Ac2 O3 (P-3m1) was studied in r2SCAN, where its calculated electronic band gap equals 4.1 eV. Nb2 O3 (R-3) was studied in r2SCAN, where its calculated electronic band gap equals 0.2 eV. Within r2SCAN, Be2Ge2As3P (C2) is found to have a calculated electronic band gap of 0.9 eV. Within r2SCAN, Ag2 B2 S3 Se1 (C2) is found to have a calculated electronic band gap of 2.2 eV. Within r2SCAN, Al1 O4 Sb1 (I41md) is found to have a calculated electronic band gap of 2.4 eV. Within r2SCAN, Ca4 N4 Si1 (P21/c) is found to have a calculated electronic band gap of 1.9 eV. Within r2SCAN+rVV10, Se7 Sn5 (C2/m) is found to have a calculated electronic band gap of 0.0 eV. Ag2 Ge1 O6 Te1 (R3) was studied in r2SCAN, where its calculated electronic band gap equals 0.8 eV. Bi2 Ca3 O7 (Cmc21) was studied in r2SCAN, where its calculated electronic band gap equals 0.0 eV. Cr1 S4 Sc1 Zn1 (Imma) was studied in r2SCAN, where its calculated electronic band gap equals 1.4 eV. Within r2SCAN, P3 Sr2 Zn2 (C2/m) is found to have a calculated electronic band gap of 0.5 eV. Al1 Ni1 S7 Sm3 (P63) was studied in r2SCAN (remark: 4f levels left out), where its calculated electronic band gap equals 1.6 eV.